formula; symmetry; theory; average Bader charge of La [e]; average Bader charge of Sb [e]; average Bader charge of S [e]
orthorhombic La5Sb4S; Immm; r²SCAN+rVV10; 1.60; -1.63; -1.47